| formula | case | theory | remark | reaction energy (from the separated reactants to the separated products) [eV] | reaction energy (from the separated reactants to the adsorbed products, before desorption) [eV] | desorption energy of the gaseous product [eV] |
|---|---|---|---|---|---|---|
| amorphous SiO2 with 1.4 free OH per nm² | etch step (*O)3Si(OH) + HF(g) + HF(g) → (*O)2SiF(OH) + *OH + HF(g) (HF breaking the Si-O back bond, with a second HF as the proton's relay), at the Si that starts bonded to O at 1.62, O at 1.63, O at 1.65 and O at 1.66 Å, whose 1.66 Å bond breaks, 1.45 nm² cell | HSE06-D3(BJ)//r2SCAN+rVV10 with a ωB97M-V cluster correction | not checked against measurements; one patch of a glass that a learned potential made; one site of one small amorphous model; the surface is metastable, as it has a lower form | -2.01 | -2.46 | 0.45 |